ZrCuGe in I4/mmm, no. 139, In dopant on a Ge site, 1 out of 10 by HISS → DOS near E_F (about ±0.4 eV) 0.258 states/eV per atom
RhCoNiAl3 in P3m1, no. 156, In dopant on an Al site (next to 6 Al, 3 Co, 2 Ni and 3 Rh), 11.1% In substitution by LDA → DOS near E_F (about ±0.4 eV) 0.590 states/eV per atom, total spin magnetic moment of the cell 0.000 Bohr magnetons, maximum atom-resolved spin moment 0.000 Bohr magnetons
PtNi4 in I4/m, neutral H interstitial, 30-atom cell by PBEsol → DOS near E_F (about ±0.4 eV) 1.446 states/eV per atom, spin polarization near the Fermi level -52.12 %, total spin magnetic moment of the cell 16.5 Bohr magnetons, maximum atom-resolved spin moment 0.659 Bohr magnetons
Hf3PdNiSi3 in Amm2, no. 38 by r2SCAN+SOC → DOS near E_F (about ±0.4 eV) 0.395 states/eV per atom
yttrium disilicide in P6/mmm, no. 191, Pd dopant on a Si site, 1 out of 16 by PBEsol → DOS near E_F (about ±0.4 eV) 0.417 states/eV per atom
ordered SrMg2Sn0.5Ge1.5 in P-4m2, no. 115, neutral Ge-site vacancy (5-fold site), periodic cell with 30 atoms by optB86b-vdW → DOS near E_F (about ±0.4 eV) 0.246 states/eV per atom
TiTa2NbCo8 in Cm, no. 8, Zr dopant on a Ta site (next to 12 Co, 3 Ta and 1 Ti), 1 out of 6 by r2SCAN → DOS near E_F (about ±0.4 eV) 1.082 states/eV per atom, spin polarization near the Fermi level 1.68 %, maximum atom-resolved spin moment 1.548 Bohr magnetons
Hf3Ir3Co3AlIn2 in Imm2, no. 44 by r2SCAN+rVV10 → DOS near E_F (about ±0.4 eV) 0.296 states/eV per atom, spin polarization near the Fermi level 69.93 %, maximum atom-resolved spin moment 1.346 Bohr magnetons
BaCu2Al3 in P6/mmm, no. 191, Ni dopant on a Cu site, 1 out of 12 by PBEsol → DOS near E_F (about ±0.4 eV) 0.404 states/eV per atom
Ta3Sn in Pm-3n, V substituting for Sn, 1 in 8 by PBEsol → DOS near E_F (about ±0.4 eV) 0.937 states/eV per atom
TaNb2W5 in I4/mmm, no. 139 by HSE06 → DOS near E_F (about ±0.4 eV) 0.455 states/eV per atom
Au4In3Sb in Pmm2, no. 25 by PBEsol → DOS near E_F (about ±0.4 eV) 0.343 states/eV per atom
ScIr2In in Fm-3m, no. 225, Mg dopant on an In site, 1 out of 8 by HSE12s → DOS near E_F (about ±0.4 eV) 0.103 states/eV per atom
Nb2WSi3C6 in P3m1, As substituting for C (site 1 of 6), 1 in 24 by r2SCAN+SOC → DOS near E_F (about ±0.4 eV) 0.272 states/eV per atom
primitive tetragonal YRh4B4, C dopant on a B site, 1 out of 16 by PBEsol → DOS near E_F (about ±0.4 eV) 0.400 states/eV per atom
Hf6RuIn2 in P-62m, neutral Ru-on-Hf antisite (13-fold site), 27-atom cell by PBEsol → DOS near E_F (about ±0.4 eV) 0.936 states/eV per atom
ordered Mg7In0.5Ga0.5 in P4/mmm, no. 123, Pb dopant on a Ga site, 1 out of 4 by PBEsol (remark: doubtful) → DOS near E_F (about ±0.4 eV) 0.390 states/eV per atom
Hf6SiBi2 in P31m, no. 157, neutral Hf-site vacancy (11-fold site), periodic cell with 27 atoms by vdW-DF-C09 → DOS near E_F (about ±0.4 eV) 0.468 states/eV per atom
Rh3In3Ga in R-3m, Ag substituting for In, 8.33% Ag by HSEsol → DOS near E_F (about ±0.4 eV) 0.319 states/eV per atom
RhPt9Ni2 in P4/mmm, no. 123, Cu dopant on a Ni site, 1 out of 8 by PBEsol → DOS near E_F (about ±0.4 eV) 1.488 states/eV per atom, spin polarization near the Fermi level -14.85 %, total spin magnetic moment of the cell 11.03 Bohr magnetons, maximum atom-resolved spin moment 0.688 Bohr magnetons
L12 Pt3Ag in Pm-3m, no. 221, Li dopant on a Pt site, 16.7% Li substitution by r2SCAN → DOS near E_F (about ±0.4 eV) 0.581 states/eV per atom
MnCr2GeTe6 in R3 by MGGAC → DOS near E_F (about ±0.4 eV) 0.309 states/eV per atom, spin polarization near the Fermi level 58.87 %, maximum atom-resolved spin moment 3.898 Bohr magnetons
Hf8C2N3 in C2/m, no. 12, neutral Hf-site vacancy (next to 2 C and 2 N), periodic cell with 26 atoms by PBEsol → DOS near E_F (about ±0.4 eV) 0.481 states/eV per atom
Pt9Sn2Sb in P4/mmm, no. 123, neutral N in an interstitial position, periodic cell with 24 atoms by HSE06 → DOS near E_F (about ±0.4 eV) 0.278 states/eV per atom